Simulation summary

clean Ru(0001) versus hydroxylated monoclinic ZrO₂(1̄11) with bridging OH at 4.5 per nm², initial uptake of tricarbonyl(trimethylenemethane)ruthenium after the inhibitor 3-hexyne (100 Pa; a full layer wherever it stays), p_precursor = 10 Pa | transition-state theory on r²SCAN+rVV10 (no better than guessing on published processes) (remark: this method missed its lab check on sticking probabilities; first steps on ideal surfaces, not a film's selectivity; the limits are for a further step that takes 1 s or no time; this approach missed its lab check on selectivity; uptake on Ru(0001) is rough; uptake on ZrO2 is rough) | lower limit of log10 of the uptake rate on Ru(0001) over that on ZrO2 (150 °C) -16.3 | lower limit of log10 of the uptake rate on Ru(0001) over that on ZrO2 (250 °C) -13.2 | lower limit of log10 of the uptake rate on Ru(0001) over that on ZrO2 (350 °C) -11.1 | upper limit of log10 of the uptake rate on Ru(0001) over that on ZrO2 (150 °C) -11.0 | upper limit of log10 of the uptake rate on Ru(0001) over that on ZrO2 (250 °C) -6.5 | upper limit of log10 of the uptake rate on Ru(0001) over that on ZrO2 (350 °C) -5.5